Q: What does r²SCAN give for InZr₂Hf (space group P4/mmm)?
A: The imaginary part of the interband dielectric function at 0.5 eV is 21, the imaginary part of the interband dielectric function at 0.75 eV is 35, the imaginary part of the interband dielectric function at 1 eV is 27, the imaginary part of the interband dielectric function at 1.25 eV is 29, the imaginary part of the interband dielectric function at 1.5 eV is 30 and the imaginary part of the interband dielectric function at 2 eV is 22.

Q: What does r²SCAN give for Ba3Zn2Ga3 (space group Cmcm)?
A: The imaginary part of the interband dielectric function at 0.5 eV is 34, the imaginary part of the interband dielectric function at 0.75 eV is 27, the imaginary part of the interband dielectric function at 1 eV is 20, the imaginary part of the interband dielectric function at 1.25 eV is 20, the imaginary part of the interband dielectric function at 1.5 eV is 21 and the imaginary part of the interband dielectric function at 2 eV is 17.